First-principles data

When an O atom (bonded to 1 Ga and 2 Zn; 2.84 Å from the defect) at an O vacancy holding one H (charge -1; as H on metal; the missing O was bonded to 3 Ga; nearest metals Ga at 1.8 Å, Ga at 1.9 Å, Ga at 2.3 Å, Zn at 3.1 Å and Zn at 3.2 Å) in amorphous ternary oxide containing gallium and zinc in a mole ratio of 1 to 1 is calculated with LAK on r2SCAN geometries (remark: such values missed their lab check; a learned potential made the glass; metals trap two of the electrons, and in HSE06 such forms are almost never as stable as charge +1), the ¹⁷O quadrupole coupling constant (C_Q) is 4.04 MHz. We ran HISS on near-interface Si dangling bond (back bonds: 2 Si, 1 O) in HfSiO4 on Si(001) (0.6 Å into the Si from interface 2, the lower (001) face of Si against HfSiO4, total charge 0, reaction: Si• + H2O → Si-OH + H) (remark: one path at one site in one model; the bonds that change differ from those named; the released atom ends up bonded, not free; not checked against measurements) and found that its saddle-point energy relative to the neutral dangling bond and H2O at infinite separation is 0.54 eV. We ran transition-state theory on r2SCAN+rVV10 on the reaction O-Ga(NMe2)2* + H2O → O-Ga(NMe2)(OH)* + HNMe2 (co-reactant's ligand exchange; following O-H* + Ga(NMe2)3 → O-Ga(NMe2)2* + HNMe2; the grafted Ga is bonded to one O and one OH of the surface) on amorphous InGaZnO4 with 6.9 OH/nm² (1.16 nm² cell) (remark: this method missed its lab check on barriers; a higher saddle may lie on the way; a lower path may exist; one patch of a glass that a learned potential made) and found that its log10 k_ads→TS (k in s⁻¹) at 300 °C is 7.7 and its log10 k_ads→TS (k in s⁻¹) at 400 °C is 8.4. We ran DFT-PBEsol on Al/Ta co-substituted Pca2₁ HfO2 (Al on 6.25% of cation sites, Ta on 6.25% of cation sites) (stress-free, one quasi-random Hf28Al2Ta2O64 cell, uniform polarization reversal through the tetragonal structure) (remark: not checked against measurements; the tetragonal structure is distorted) and found that its polarization switching barrier is 54.4 meV per formula unit, its energy of the switched state referenced to the as-built state, dopants staying on the same sites is 2.6 meV per formula unit and its c-axis spontaneous polarization, half the polarization change on switching is 49.9 μC/cm2.